formula	case	functional	remark	result
CH₂CHCH₂* + O* -> CH₂CCH₂* + OH* on Mo (111)	-	harmonic transition-state theory on r2SCAN+rVV10//rev-vdW-DF2	the same calculation in rev-vdW-DF2 missed its lab check on barriers	log10 of the forward rate constant in site⁻¹ s⁻¹ at 200 °C and unit coverages 0.9; log10 of the forward rate constant in site⁻¹ s⁻¹ at 300 °C and unit coverages 3.0; log10 of the forward rate constant in site⁻¹ s⁻¹ at 400 °C and unit coverages 4.5; base-10 logarithm of the per-site reverse rate constant in s⁻¹ at 300 °C and unit coverages 7.1
transition state for gas-phase ligand exchange between SiCl₄ and Si₂H₆ to give SiHCl₃ and SiH₃SiH₂Cl	on the singlet surface	ωB97X-D3(BJ)	-	d(Si–Cl) of the forming bond 2.39 Å; Mayer bond order of the incipient Si···Cl bond 0.55